DFT results

We ran r²SCAN+rVV10 on rescaled r²SCAN geometries on phosphorus trapped by the nitrogen vacancy in ZrN in Fm-3m (P coordinated by 6 Zr) (remark: not checked against measurements) and found that its interstitial P–vacancy binding energy without zero-point correction (positive = attractive) is 5.87 eV and its P–vacancy binding energy (relative to interstitial P, positive for attraction, with r2SCAN ZPE correction) is 5.87 eV.